Computed values

formula  space group  system  method  remark  result
4H-carborundum  P6₃mc, hexagonal  point defect Ge_C, 4H phase, 1×10²⁰ cm⁻³ defects on C h sites, charge state +1, 1 unpaired spin each, without free-carrier scattering, orientationally averaged  PBEsol (partly with r2SCAN force constants) + T-matrix and Boltzmann transport  the same calculation in r2SCAN missed its lab check on dopants that give free carriers; the defect's scattering is probably a little low; leaves out scattering by the defect's spin or reorientation; rough, as its electronic state depends on the k-points; sensitive to a small gap between the defect's levels  κL (300 K, boundary MFP 20 nm) 22.2 W m-1 K-1; κL (300 K, boundary MFP 100 nm) 42.8 W m-1 K-1; κL (300 K, boundary MFP 1000 nm) 68.8 W m-1 K-1
amorphous Ga-Zn-O with Ga:Zn = 1:5  -  O vacancy holding one H (charge 0; as H on metal; the missing O was bonded to 4 Zn; nearest metals Zn at 1.9 Å, Zn at 1.9 Å, Zn at 1.9 Å, Zn at 2.7 Å and Zn at 2.9 Å)  DFT (r2SCAN)  not checked against measurements; a learned potential made the glass; it may ionize in a larger cell; this form is never the stable one in HSE06  standard deviation of the full EPR spectrum due to In, Ga and H hyperfine splittings 3.3 mT; second-moment width √M2 of the full In, Ga and H ESR hyperfine envelope omitting the nucleus with the largest share of M2 2.5 mT; spin-density participation ratio normalised to a cell of about 150 atoms 0.058
reactant complex (RC) for MoOF₄ + Si(OSiH₃)₃ → MoOF₃ + SiF(OSiH₃)₃ in the gas phase  -  doublet; second reactant: a molecular model of an E′ centre, which is a threefold Si with an unpaired electron; surface modeled: silica  ωB97M-V//ωB97X-D3(BJ)  not checked against measurements  ΔH_298 with respect to the isolated reactants -54.9 kJ mol⁻¹
ordered PbZr₀.₅Ti₀.₅O₃  R3m, rhombohedral  point defect Y_Zr  DD-RSH-CAM  this charge state isn't settled  nearest-neighbour Y–O distance, charge state +3 2.16 Å; magnitude of the Y displacement from its lattice site for defect charge +3 0.19 Å; nearest-neighbour Y–O distance, charge state -1 2.13 Å; magnitude of the Y displacement from its lattice site for defect charge -1 0.15 Å
gaseous ReO(NH2)  -  name: amidooxorhenium  PBE0-D3(BJ)//ωB97X-D3(BJ)  not checked against measurements; a ground state's spin is unsure  electron affinity E(optimized neutral) − E(optimized anion) 1.33 eV; vertical detachment energy of the anion 1.61 eV
RhAl (rhodium aluminide)  Pm3̄m, cubic  suspended (111)-oriented film, 1.12 nm in thickness,, 13-atomic-layer slab with two Al-terminated surfaces  DFT (r2SCAN)  -  electronic density of states at the Fermi energy, N(EF) 0.458 states/(eV atom)
Ir(C₂H₄)(CO)⁻(g) → Ir(C₂H₄)⁻(g) + CO(g)  -  -  ωB97M-V//ωB97X-D3(BJ)  not checked against measurements; unsure, as CCSD(T) disagrees; a ground state's spin is unsure; spin-contaminated  D(0 K) 3.18 eV
gaseous TeH(SH)⁺  -  doublet, cation of: hydrido(sulfanyl)tellurium  ωB97X-D3(BJ)  -  Hirshfeld charge of the tellurium atom 0.63 e; Hirshfeld partial charge on the terminal hydrogen bound to the central tellurium 0.08 e; Hirshfeld charge on the SH ligand 0.29 e; Hirshfeld ρs(Te) 0.68; unpaired spin population on the terminal H of the central Te from Hirshfeld analysis 0.01; Hirshfeld spin population on the sulfanyl ligand 0.31
amorphous 4:1:1 indium-gallium-zinc oxide  -  hydroxyl's O at an O vacancy holding two H (charge +2)  HSE06 ΔSCF on r2SCAN geometries  a learned potential made the glass; without the cell's charged background, about 0.2 eV higher per unit of positive charge; some sites include a lasting rearrangement of the glass  O 1s ⟨ΔEb⟩ over 4 sites (zero at the mean O binding energy of the film without defects) 1.43 eV; O 1s BE shift vs. the defect-free film's O mean (lowest of 4 sites) 1.24 eV; Eb(O 1s, highest of 4 sites) − Eb(O 1s, defect-free film mean) 1.80 eV
vacancy of Sb beside a vacancy of Sb in free-standing monolayer antimonene (buckled honeycomb)  -  -  rev-vdW-DF2  depends on the cell's size; not checked against measurements  binding energy Eb for neutral defects (> 0 is attractive) 1.38 eV
gas-phase reaction Zr(nPr)Cl3 → ZrHCl3 + propene  -  -  CCSD(T)//PBE0-D3(BJ)  not checked against measurements; the saddle lies below the separated products  enthalpy of activation, ΔH‡, at T = 298 K for one step 107.5 kJ mol⁻¹
α-cristobalite SiO₂(101) with a surface F concentration of 4.9 × 10¹⁴ atoms/cm²  -  etch step (*O)SiF3 + COF2(g) → *OCOF + SiF4(g) (COF2 breaking the last Si-O back bond; once the site has reacted with 2 HF), computational cell spanning 1.63 nm² in the surface plane  r2SCAN+rVV10  -  highest occupied level of the slab relative to the vacuum level before reaction -9.17 eV; slab LUMO energy vs. vacuum before the reaction step -2.26 eV; highest occupied energy level of the slab relative to vacuum after the reaction step and removal of any gaseous product -8.83 eV; slab LUMO energy vs. vacuum after reaction, with any gas-phase product removed -2.50 eV
ordered Sc₀.₁₂₅Al₀.₈₇₅N  Cm, monoclinic  point defect Coᵢ, atomically ordered alloy  G0W0@r2SCAN + r2SCAN relaxation energies  a lower state may be missing; less sure for a partly filled d or f shell; an unsure finite-size correction; the host's gap may be too narrow; not converged with the cell's size; not checked against measurements  (3+/2+) CTL above the VBM 1.52 eV
amorphous HfO2 with 6.7 F per nm²  -  reaction Hf* + F* + Hhfac(g) → Hf(hfac)* + HF(g) at a top Hf atom (originally bonded to 5 F and 1 O), 1.19 nm² cell  HSE06-D3(BJ)//r2SCAN+rVV10  not checked against measurements; a state may be metastable; one patch of a glass that a learned potential made; the surface is metastable, as it has a lower form  energy change on ligand uptake -0.47 eV
B1-phase Al₀.₆₇Sc₀.₃₃N with Si occupying 12.5% of the cation sites and 4.17% of the cation sites vacant for charge compensation  -  σ = 0, single SQS configuration, Al₂₄Sc₁₆Si₆N₄₈  r2SCAN+rVV10  -  volume per cation 18.51 Å^3
BaNi2Si2  Cmcm  r2SCAN structure, axes b < a < c  LAK + Boltzmann transport with a constant relaxation time  the same calculation in r2SCAN missed its lab check on Hall coefficients for a constant mean free path; the mean Hall coefficient's sign depends on the scattering that is assumed  ordinary Hall coefficient R0 at 295 K in a weak field parallel to a (negative for electron-like carriers) 0.859 ×10⁻¹⁰ m³/C; low-field ordinary Hall constant at 295 K for a field applied along the b direction (positive if hole-like) 7.67 ×10⁻¹⁰ m³/C; low-field ordinary RH (295 K, H ∥ c) -4.51 ×10⁻¹⁰ m³/C; ordinary ⟨RH⟩ (295 K, B → 0, orientation average) 1.34 ×10⁻¹⁰ m³/C
gas-phase ligand exchange Rh(acac)3 + BH3 → RhH(acac)2 + BH2OC(CH3)(CHC(CH3)(O))  -  acac: acetylacetonate  transition-state theory with Eckart tunneling on r2SCAN-D4//ωB97X-D3(BJ)  not checked against measurements; overstated, as the saddle lies below the reactants  log10 k at 100 °C (high-pressure limit, k in cm³ molecule⁻¹ s⁻¹) -14.0; log10 k at 200 °C (high-pressure limit, k in cm³ molecule⁻¹ s⁻¹) -13.9; log10 k at 300 °C (high-pressure limit, k in cm³ molecule⁻¹ s⁻¹) -13.8; log10 k at 400 °C (high-pressure limit, k in cm³ molecule⁻¹ s⁻¹) -13.6
ZnInGaO₄ (IGZO)  R3m, rhombohedral  point defect Rh_Zn, best-case growth conditions for incorporation, μ_Rh = 0 eV and μ_Zn = -1.7 eV with the elemental standard states as zero  r2SCAN with HSE06 band edges  not checked against measurements  formation energy in the +2 charge state with the Fermi level at the valence band maximum -2.06 eV; formation energy in the +1 charge state with the Fermi level at the valence band maximum -0.66 eV; formation energy in the 0 charge state with the Fermi level at the valence band maximum 2.31 eV; defect formation energy at mid-gap 0.85 eV
amorphous In-Ga-O with In:Ga = 3:1  -  O atom (bonded to 3 In and 1 Ga at 1.88 to 2.25 Å), defect-free, melt-quenched sample 3  DFT (r2SCAN)  such values missed their lab check; a learned potential made the glass  ¹⁷O quadrupole coupling C_Q (eQV_zz/h) 1.35 MHz; electric-field-gradient (EFG) asymmetry η 0.48
otherwise clean Si(001)-2×1 under −1.5% in-plane strain  -  reaction H* + H* → H2(g) (recombinative desorption) at the two atoms of one dimer (Si-H and Si-H), cell cross-section 2.29 nm² parallel to the surface  HSE06-D3(BJ)//r2SCAN+rVV10  r2SCAN+rVV10 missed its lab check on barriers  ΔE‡ 2.43 eV; backward barrier from the adsorbed products 0.52 eV
conversion of surface-bound cyclo[C(CHCH₂)CHCHCHCH] to cyclo[C(CHCH)CHCHCHCH] by O adatoms, with OH* as co-product, on Ru(0001)  -  -  RPBE//rev-vdW-DF2  not checked against measurements  ΔE_rxn (species adsorbed separately) 0.58 eV
clean (100)-oriented TiN surface  -  reaction Ru(EtCp)2 → C14H17Ru* + H* (by C-H scission, on the surface's metal atoms; Ru(EtCp)2 = bis(ethylcyclopentadienyl)ruthenium) at a full inhibitor layer of trimethoxy(phenyl)silane (bound by SiPh(OMe)3 → SiC8H11O2* + CH3O*; 1.1 per nm²), less one molecule per cell,, 1.78 nm² surface unit cell, gas-phase pressure of 10 Pa  transition-state theory on optB88-vdW//r2SCAN+rVV10  not checked against measurements; from a constrained structure, not a true saddle; other bonds change too; with estimated vibrations  Arrhenius activation energy of the surface reaction starting from the adsorbed state at 250 °C 1.00 eV; log10 of the surface reaction rate constant relative to the adsorbed state, k in s⁻¹, T = 250 °C 3.9; log10 of the back-reaction rate constant in s⁻¹ at 250 °C 11.5; log10 of the fraction of impinging molecules that react at 250 °C -2.4
H atom transfer from adsorbed SiHCl to the Si-terminated TaSi₂(101̄2) surface, leaving SiCl*  -  -  optB88-vdW//rev-vdW-DF2  not checked against measurements  ΔE_rxn (species adsorbed separately) -0.28 eV
the 180° domain wall on (10-10) in R3c LiTaO3  -  the X wall  LDA on r2SCAN+rVV10 geometries  not checked against measurements; the cell's two walls differ  domain wall energy 75.4 mJ/m²; domain-wall motion barrier per unit wall area 15.1 mJ/m²